Simulation summary

Calculations on H on Sb's site in AlSb in F-43m (charge -2, H relaxed off the site, like an interstitial beside a vacancy, no free-carrier scattering, 1e20 defects/cm³) with r2SCAN + T-matrix and Boltzmann transport (remark: this method missed its lab check on dopants that give free carriers; rough, as an atom is too loosely held to be harmonic) yield a mean rate of pure mass-difference scattering of phonons by defects at 0.5 THz of 0.062 ns⁻¹, a mean rate of pure mass-difference scattering of phonons by defects at 1 THz of 0.95 ns⁻¹, a mean rate of pure mass-difference scattering of phonons by defects at 1.5 THz of 5.3 ns⁻¹, a mean rate of pure mass-difference scattering of phonons by defects at 2 THz of 19 ns⁻¹ and a mean rate of pure mass-difference scattering of phonons by defects at 3 THz of 78 ns⁻¹.

Calculations on Sn on As's site in zinc-blende InAs in F-43m (charge -1, no free-carrier scattering, 1e20 defects/cm³) with r2SCAN + T-matrix and Boltzmann transport (remark: this method missed its lab check on dopants that give free carriers; the host's gap nearly or wholly closes in this functional) yield a mean rate of pure mass-difference scattering of phonons by defects at 0.5 THz of 0.0096 ns⁻¹, a mean rate of pure mass-difference scattering of phonons by defects at 1 THz of 0.29 ns⁻¹, a mean rate of pure mass-difference scattering of phonons by defects at 1.5 THz of 4.3 ns⁻¹ and a mean rate of pure mass-difference scattering of phonons by defects at 2 THz of 2.0 ns⁻¹.